Computed values

At the the study of a defect (r2SCAN, against HSE06's band edges, with one trapped carrier's self-interaction removed) level, H in an interstitial position in scandium tungsten oxide Sc2WO6 in No. 150 shows a formation energy of the defect with the Fermi level at mid-gap, under growth conditions that favour it of -0.51 eV.
According to the study of a defect (r2SCAN, against HSE06's band edges, with one trapped carrier's self-interaction removed), Al on Si's site in SiSe2 in Pna21 has a formation energy of the defect with the Fermi level at mid-gap, under growth conditions that favour it of -0.13 eV.